First-principles data

cobalt beryllium germanide (Co4Be2Ge3) [R-3m, No. 166] by r2SCAN → γ_min for Γ-point modes with ω > 50 cm⁻¹ 1.36, Grüneisen parameter γ of the highest Γ-point mode 2.04, pressure coefficient dν/dP of the highest optical mode at Γ 4.73 cm⁻¹ per GPa, maximum zone-center phonon frequency without the nonanalytic correction 436 cm⁻¹, pressure-induced shift rate of the highest-frequency Raman peak 4.73 cm⁻¹ per GPa, B (hydrostatic compression) 188 GPa